AgGa7 [Fm-3m] was studied in r2SCAN (remark: doubtful), where its DOS within ~0.4 eV of EF equals 0.359 states/eV per atom.
tetragonal Ti₅MoN₆ [I4/mmm] was studied in vdW-DF-C09, where its DOS within ~0.4 eV of EF equals 0.782 states/eV per atom.
Within PBEsol, a Na-on-Sr substitution (next to 3 Au and 4 Cu) in monoclinic Sr₂AuCu [P2₁/m] (site fraction 1/16) is found to have a DOS within ~0.4 eV of EF of 0.500 states/eV per atom.
Within WC, a neutral vacancy on the Al sublattice in orthorhombic Pt₂Pd₅Al [Pbam] (32-atom simulation cell) is found to have a DOS within ~0.4 eV of EF of 1.152 states/eV per atom.